Simulation summary

formula	symmetry	system	theory	remark	computed energy band gap [eV]
Ba3Sn2	#96	+1% uniaxial strain along [001]	r2SCAN	doubtful: the k-points may have missed a band edge, or a crossing of bands	0.65